[r²SCAN] Sc5Mg2Pd2Pt in P4/mbm: electrons per atom (filled shells, Sc 3d) = 1.9, band centre from the Fermi level (filled shells, Sc 3d) = -1.81 eV, electrons per atom (filled shells, Pd 4d) = 9.3, band centre from the Fermi level (filled shells, Pd 4d) = -3.86 eV, electrons per atom (filled shells, Pt 5d) = 9.0, band centre from the Fermi level (filled shells, Pt 5d) = -3.90 eV
[r²SCAN+U] K2NaPuF8 in I4/mmm: electrons per atom (filled shells, K 3p) = 6.0, band centre from the valence band top (filled shells, K 3p) = -9.21 eV, electrons per atom (filled shells, Pu 6d) = 1.2, band centre from the valence band top (filled shells, Pu 6d) = -2.77 eV, electrons per atom (filled shells, Pu 5f) = 4.4, band centre from the valence band top (filled shells, Pu 5f) = -1.17 eV
[r²SCAN+rVV10] C12H18Au2CuN6 in P21: electrons per atom (filled shells, Cu 3d) = 9.3, band centre from the valence band top (filled shells, Cu 3d) = -2.14 eV, electrons per atom (filled shells, Au 5d) = 9.5, band centre from the valence band top (filled shells, Au 5d) = -2.89 eV, electrons per atom (filled shells, C 2p) = 2.9, band centre from the valence band top (filled shells, C 2p) = -4.58 eV
[r²SCAN] La5Cu2Ge in I4/mcm: electrons per atom (filled shells, La 5d) = 2.3, band centre from the Fermi level (filled shells, La 5d) = -1.47 eV, electrons per atom (filled shells, La 4f) = 0.1, band centre from the Fermi level (filled shells, La 4f) = -1.17 eV, electrons per atom (filled shells, Cu 3d) = 9.6, band centre from the Fermi level (filled shells, Cu 3d) = -3.21 eV